Relaxed structures from a DFT study of these cases:
- the reaction Ca* + 2 HCl(g) + CO(g) → Ca vacancy holding 2 H + CaCl2(CO)(g) at a top Ca atom (originally bonded to 5 O) on bare CaO(100)
- the etch reaction CaO(s) + 2 HCl(g) + CO(g) → CaCl2(CO)(g) + H2O(g) of bulk CaO (Fm-3m)
- a top Ca atom (originally bonded to 5 O) carrying 2 Cl (the surface has 2 H on its O atoms) on bare CaO(100)

They can include metastable forms and reference structures, such as a clean host or a free molecule. Learned potentials proposed many of the starting structures, and made any amorphous part.

A slab (48 Ca, 2 Cl, 2 H and 48 O atoms), relaxed in r2SCAN+rVV10 with the first 24 atoms held:
100
Lattice="12.1866 0 0 4.6871 11.2492 0 0 0 27.5" pbc="T T F"
O 0 0.001 6.023
Ca 9.844 0.47 6
O 7.499 0.938 6.024
Ca 5.157 1.407 6
O 2.812 1.876 6.024
Ca 12.656 2.345 6
O 10.311 2.813 6.023
Ca 7.969 3.282 6
O 5.623 3.75 6.023
Ca 3.282 4.218 6.001
O 13.123 4.688 6.023
Ca 10.781 5.157 6.001
O 8.436 5.625 6.024
Ca 6.093 6.094 6
O 3.749 6.563 6.024
Ca 13.593 7.032 6
O 11.249 7.5 6.023
Ca 8.906 7.969 6
O 6.562 8.437 6.024
Ca 4.219 8.906 6.001
O 14.061 9.375 6.024
Ca 11.718 9.844 6
O 9.374 10.313 6.023
Ca 7.031 10.781 6
O 9.845 0.471 8.348
O 5.154 1.402 8.343
O 12.651 2.347 8.347
O 7.97 3.285 8.341
O 3.275 4.219 8.343
O 6.097 6.095 8.341
O 13.591 7.032 8.349
O 4.222 8.906 8.349
O 11.717 9.843 8.349
O 7.031 10.777 8.348
Ca 0.002 0.002 8.365
Ca 7.501 0.945 8.362
Ca 2.807 1.871 8.364
Ca 10.309 2.814 8.367
Ca 5.626 3.752 8.359
Ca 13.122 4.687 8.365
O 10.779 5.161 8.365
Ca 8.432 5.622 8.366
Ca 3.756 6.562 8.362
Ca 11.252 7.503 8.367
O 8.909 7.967 8.366
Ca 6.562 8.435 8.367
Ca 14.065 9.378 8.364
Ca 9.372 10.311 8.365
Ca 5.155 1.414 10.73
O 5.607 3.74 10.74
Ca 3.287 4.216 10.73
Ca 13.612 7.03 10.742
Ca 11.724 9.862 10.742
O 12.185 0 10.769
Ca 9.843 0.48 10.75
O 7.498 0.936 10.758
O 2.807 1.872 10.762
Ca 12.639 2.348 10.759
O 10.31 2.829 10.788
Ca 7.971 3.302 10.763
O 13.115 4.693 10.782
Ca 10.754 5.156 10.751
O 8.451 5.635 10.788
Ca 6.113 6.09 10.764
O 3.747 6.562 10.759
O 11.256 7.505 10.794
Ca 8.895 7.945 10.751
O 6.575 8.43 10.788
Ca 4.228 8.903 10.75
O 14.066 9.378 10.766
O 9.376 10.303 10.783
Ca 7.028 10.765 10.759
O 7.904 3.262 13.035
O 6.051 6.042 13.036
Ca 0.014 0.01 13.127
O 9.845 0.461 13.081
Ca 7.492 0.952 13.123
O 5.139 1.404 13.068
Ca 2.793 1.864 13.113
O 12.652 2.351 13.077
Ca 5.578 3.72 13.099
O 3.271 4.205 13.068
Ca 13.22 4.653 13.122
O 10.857 5.267 13.086
Ca 3.759 6.551 13.123
O 13.62 7.033 13.082
Ca 11.401 7.601 13.107
O 9.037 7.996 13.086
O 4.211 8.913 13.081
Ca 14.104 9.404 13.122
O 11.729 9.868 13.082
Ca 9.379 10.414 13.123
O 7.035 10.775 13.077
Ca 10.274 2.709 13.241
Ca 6.451 8.445 13.242
Ca 8.25 5.501 13.439
H 10.696 5.052 14.039
H 8.776 7.932 14.038
Cl 9.901 4.151 15.596
Cl 7.638 7.552 15.597

A slab (48 Ca, 2 Cl, 2 H and 48 O atoms), relaxed in r2SCAN+rVV10 with the first 24 atoms held:
100
Lattice="12.1866 0 0 4.6871 11.2492 0 0 0 27.5" pbc="T T F"
O 0 0.001 6.023
Ca 9.844 0.47 6
O 7.499 0.938 6.024
Ca 5.157 1.407 6
O 2.812 1.876 6.024
Ca 12.656 2.345 6
O 10.311 2.813 6.023
Ca 7.969 3.282 6
O 5.623 3.75 6.023
Ca 3.282 4.218 6.001
O 13.123 4.688 6.023
Ca 10.781 5.157 6.001
O 8.436 5.625 6.024
Ca 6.093 6.094 6
O 3.749 6.563 6.024
Ca 13.593 7.032 6
O 11.249 7.5 6.023
Ca 8.906 7.969 6
O 6.562 8.437 6.024
Ca 4.219 8.906 6.001
O 14.061 9.375 6.024
Ca 11.718 9.844 6
O 9.374 10.313 6.023
Ca 7.031 10.781 6
O 9.845 0.467 8.342
O 5.154 1.405 8.349
O 12.657 2.342 8.342
O 7.963 3.284 8.334
O 3.282 4.221 8.346
O 10.78 5.162 8.334
O 13.595 7.033 8.349
O 11.716 9.844 8.345
Ca 12.185 0.003 8.364
Ca 7.504 0.943 8.362
Ca 2.808 1.877 8.363
Ca 10.31 2.816 8.361
Ca 5.626 3.752 8.364
Ca 13.118 4.685 8.362
Ca 8.44 5.621 8.363
O 6.093 6.099 8.372
Ca 3.753 6.559 8.367
Ca 11.248 7.5 8.364
O 8.901 7.971 8.372
Ca 6.563 8.437 8.371
O 4.224 8.902 8.354
Ca 14.062 9.38 8.363
Ca 9.376 10.309 8.367
O 7.032 10.774 8.354
Ca 9.842 0.493 10.749
Ca 5.164 1.411 10.729
Ca 12.634 2.354 10.749
O 10.314 2.81 10.747
Ca 3.271 4.217 10.749
Ca 13.586 7.026 10.729
Ca 11.724 9.852 10.749
O 7.496 0.934 10.757
O 2.814 1.872 10.764
Ca 7.99 3.303 10.757
O 5.609 3.762 10.772
O 13.129 4.689 10.757
Ca 10.753 5.145 10.757
O 8.425 5.643 10.753
Ca 6.129 6.083 10.763
O 3.762 6.561 10.791
O 11.245 7.519 10.772
Ca 8.902 7.932 10.764
O 6.573 8.422 10.829
Ca 4.212 8.907 10.751
O 14.065 9.372 10.764
O 9.371 10.3 10.791
Ca 7.033 10.787 10.751
O 4.691 11.244 10.769
O 7.892 3.259 13.002
O 10.832 5.218 13.002
Ca 12.163 0.036 13.122
O 9.852 0.458 13.07
Ca 7.539 0.957 13.132
O 5.145 1.402 13.072
Ca 2.78 1.884 13.119
O 12.662 2.332 13.07
Ca 5.593 3.64 13.106
O 3.271 4.22 13.082
Ca 13.091 4.659 13.131
Ca 3.632 6.561 13.119
O 13.602 7.039 13.072
Ca 11.364 7.487 13.106
O 4.21 8.903 13.085
Ca 14.067 9.408 13.119
O 11.722 9.853 13.082
Ca 9.421 10.421 13.119
O 7.038 10.787 13.085
O 6.02 6.028 13.164
O 8.995 8.012 13.164
Ca 6.464 8.585 13.193
Ca 10.337 2.776 13.282
Ca 8.623 5.345 13.543
H 6.242 6.249 14.091
H 8.706 7.891 14.092
Cl 7.332 7.282 15.555
Cl 9.626 3.839 15.682

A slab (48 Ca, 2 Cl, 2 H and 48 O atoms), relaxed in r2SCAN+rVV10 with the first 24 atoms held:
100
Lattice="12.1866 0 0 4.6871 11.2492 0 0 0 27.5" pbc="T T F"
O 0 0.001 6.023
Ca 9.844 0.47 6
O 7.499 0.938 6.024
Ca 5.157 1.407 6
O 2.812 1.876 6.024
Ca 12.656 2.345 6
O 10.311 2.813 6.023
Ca 7.969 3.282 6
O 5.623 3.75 6.023
Ca 3.282 4.218 6.001
O 13.123 4.688 6.023
Ca 10.781 5.157 6.001
O 8.436 5.625 6.024
Ca 6.093 6.094 6
O 3.749 6.563 6.024
Ca 13.593 7.032 6
O 11.249 7.5 6.023
Ca 8.906 7.969 6
O 6.562 8.437 6.024
Ca 4.219 8.906 6.001
O 14.061 9.375 6.024
Ca 11.718 9.844 6
O 9.374 10.313 6.023
Ca 7.031 10.781 6
O 9.845 0.471 8.348
O 5.154 1.407 8.344
O 12.652 2.347 8.348
O 7.969 3.287 8.342
O 3.28 4.221 8.348
O 13.594 7.03 8.348
O 8.905 7.964 8.343
O 4.222 8.903 8.348
O 11.72 9.845 8.344
O 7.029 10.779 8.348
Ca 0 0.001 8.365
Ca 7.501 0.945 8.362
Ca 2.807 1.874 8.365
Ca 10.308 2.811 8.366
Ca 5.627 3.745 8.363
Ca 13.125 4.685 8.365
O 10.779 5.158 8.362
Ca 8.437 5.625 8.365
O 6.095 6.093 8.362
Ca 3.748 6.565 8.365
Ca 11.247 7.506 8.363
Ca 6.566 8.44 8.366
Ca 14.067 9.377 8.365
Ca 9.372 10.306 8.362
Ca 9.843 0.478 10.749
Ca 5.153 1.394 10.732
Ca 3.288 4.216 10.745
Ca 10.765 5.155 10.73
Ca 6.109 6.096 10.73
Ca 13.586 7.035 10.744
Ca 11.721 9.857 10.732
Ca 7.031 10.773 10.749
O 0 0.001 10.77
O 7.499 0.937 10.759
O 2.81 1.873 10.765
Ca 12.639 2.346 10.763
O 10.311 2.827 10.785
Ca 7.978 3.302 10.776
O 5.614 3.751 10.767
O 13.119 4.691 10.781
O 8.437 5.625 10.8
O 3.754 6.56 10.781
O 11.261 7.5 10.767
Ca 8.896 7.949 10.776
O 6.562 8.424 10.786
Ca 4.235 8.905 10.763
O 14.064 9.378 10.765
O 9.375 10.314 10.76
O 7.92 3.28 13.049
O 8.954 7.969 13.049
Ca 0 0.001 13.129
O 9.84 0.458 13.082
Ca 7.492 0.934 13.12
O 5.142 1.381 13.07
Ca 2.796 1.851 13.12
O 12.652 2.348 13.078
Ca 5.595 3.629 13.11
O 3.284 4.216 13.081
Ca 13.212 4.649 13.125
O 10.858 5.254 13.054
O 6.017 5.997 13.054
Ca 3.662 6.602 13.126
O 13.59 7.035 13.081
Ca 11.279 7.622 13.11
O 4.222 8.904 13.077
Ca 14.077 9.401 13.12
O 11.732 9.87 13.071
Ca 9.381 10.317 13.12
O 7.033 10.793 13.082
Ca 10.267 2.707 13.248
Ca 6.605 8.545 13.247
Ca 8.437 5.627 13.378
H 10.752 5.036 14.017
H 6.121 6.215 14.017
Cl 10.021 4.209 15.603
Cl 6.839 7.046 15.604

A slab (1 C, 48 Ca, 2 Cl, 2 H and 49 O atoms), relaxed in r2SCAN+rVV10 with the first 24 atoms held:
102
Lattice="12.1866 0 0 4.6871 11.2492 0 0 0 27.5" pbc="T T F"
O 0 0.001 6.023
Ca 9.844 0.47 6
O 7.499 0.938 6.024
Ca 5.157 1.407 6
O 2.812 1.876 6.024
Ca 12.656 2.345 6
O 10.311 2.813 6.023
Ca 7.969 3.282 6
O 5.623 3.75 6.023
Ca 3.282 4.218 6.001
O 13.123 4.688 6.023
Ca 10.781 5.157 6.001
O 8.436 5.625 6.024
Ca 6.093 6.094 6
O 3.749 6.563 6.024
Ca 13.593 7.032 6
O 11.249 7.5 6.023
Ca 8.906 7.969 6
O 6.562 8.437 6.024
Ca 4.219 8.906 6.001
O 14.061 9.375 6.024
Ca 11.718 9.844 6
O 9.374 10.313 6.023
Ca 7.031 10.781 6
O 9.844 0.472 8.349
O 5.154 1.401 8.343
O 12.652 2.347 8.348
O 7.971 3.285 8.338
O 3.275 4.219 8.343
O 6.097 6.096 8.339
O 13.591 7.032 8.349
O 4.221 8.907 8.349
O 11.718 9.842 8.349
O 7.032 10.777 8.348
Ca 0.002 0.002 8.365
Ca 7.501 0.944 8.361
Ca 2.807 1.872 8.365
Ca 10.309 2.813 8.367
Ca 5.626 3.751 8.359
Ca 13.123 4.686 8.366
O 10.779 5.161 8.367
Ca 8.432 5.622 8.366
Ca 3.756 6.562 8.361
Ca 11.252 7.502 8.367
O 8.909 7.966 8.367
Ca 6.561 8.435 8.367
Ca 14.066 9.378 8.363
Ca 9.372 10.312 8.366
Ca 9.844 0.481 10.749
Ca 5.157 1.419 10.734
O 5.609 3.74 10.735
Ca 3.293 4.215 10.734
Ca 13.612 7.029 10.741
Ca 4.229 8.903 10.749
Ca 11.723 9.862 10.741
O -0.001 0 10.77
O 7.498 0.934 10.757
O 2.807 1.873 10.764
Ca 12.64 2.348 10.76
O 10.311 2.829 10.786
Ca 7.967 3.3 10.759
O 13.115 4.694 10.784
Ca 10.755 5.154 10.752
O 8.452 5.636 10.794
Ca 6.109 6.086 10.76
O 3.745 6.563 10.757
O 11.254 7.503 10.797
Ca 8.893 7.946 10.752
O 6.577 8.431 10.786
O 14.066 9.378 10.767
O 9.376 10.302 10.784
Ca 7.029 10.765 10.76
O 7.915 3.256 13.022
O 6.049 6.055 13.023
Ca 0.014 0.011 13.126
O 9.846 0.46 13.081
Ca 7.492 0.952 13.12
O 5.14 1.4 13.071
Ca 2.796 1.865 13.114
O 12.651 2.351 13.079
Ca 5.583 3.722 13.139
O 3.269 4.207 13.072
Ca 13.221 4.653 13.121
O 10.856 5.264 13.097
Ca 3.76 6.551 13.12
O 13.618 7.033 13.082
Ca 11.401 7.601 13.107
O 9.034 7.996 13.097
O 4.211 8.913 13.081
Ca 14.105 9.404 13.121
O 11.729 9.866 13.082
Ca 9.379 10.415 13.121
O 7.035 10.775 13.079
Ca 10.272 2.709 13.238
Ca 6.45 8.442 13.238
Ca 8.246 5.498 13.411
H 10.686 5.052 14.047
H 8.772 7.923 14.047
Cl 9.846 4.144 15.599
Cl 7.61 7.507 15.599
C 6.159 4.126 15.866
O 6.365 4.278 16.958

A molecule (1 C, 1 Ca, 2 Cl and 1 O atoms), relaxed in r2SCAN+rVV10:
5
pbc="F F F"
Ca 0.392 -0.598 1.027
Cl -0.894 0.904 2.505
Cl 1.809 -2.136 -0.287
C -0.475 0.649 -1.163
O -0.832 1.181 -2.082
